{"compound": "Mg5Bi(10-10) slab", "space_group": "R32, no. 155", "system": "d_slab = 8.0 Å", "method": "r2SCAN meta-GGA", "mean distance to the nearest neighbour [Å]": 3.044, "distance between the film's outermost nuclei [Å]": 6.586, "shortest distance between two atoms [Å]": 2.976}
{"compound": "CaZnGe(11-20) slab", "space_group": "P-6m2, no. 187", "system": "d_slab = 4.2 Å", "method": "GGA-PBEsol", "density of states within about 0.2 eV of the Fermi level [states/eV per atom]": 0.381}